Task: estimate the r2SCAN on HSE06 geometries result for Mg on Si's site next to N on O's site in alpha-quartz SiO2 (P3221) (charge -1, spin 1, about C1 symmetry, nucleus: O with 1 Si at 1.56 Å and 1 Mg at 1.86 Å, 2.91 Å from the atom with the most spin) (remark: in a test radical the isotropic part was over 25% off the all-electron value).
Answer: a_iso(¹⁷O) -4.77 MHz and anisotropic part b of the ¹⁷O hyperfine interaction (A∥ = a_iso + 2b) -2.40 MHz

Task: estimate the r2SCAN on HSE06 geometries result for an oxygen divacancy (V_O–V_O) in monoclinic hafnia (P2_1/c, No. 14) (charge -3, spin 1/2, on the O site with 4 Hf at a mean 2.20 Å and the O site with 4 Hf at a mean 2.20 Å, about Ci symmetry, nucleus: O with 3 Hf at 2.03 to 2.15 Å, 3.58 Å from the atom with the most spin, mean of 2 alike) (remark: in a test radical the isotropic part was over 25% off the all-electron value).
Answer: a_iso(¹⁷O) -3.68 MHz and anisotropic part b of the ¹⁷O hyperfine interaction (A∥ = a_iso + 2b) -0.69 MHz